First-principles data

With DFT-r2SCAN, we obtain for S_C-Mg_Si in 4H-SiC (4H polytype, charge state 0, Si site: 4 C neighbours at 1.88–1.89 Å, C site: 4 Si neighbours at 1.89 Å) (remark: such values missed their lab check) an initial-state Si 2p binding-energy shift from the perfect crystal (one atom 4.4 Å from the defect's centre) of 0.40 eV.